{"formula": "Rb4TiPtCl12", "sg": "P-3m1, No. 164", "xc": "PBEsol", "formation enthalpy [eV per atom]": -1.58}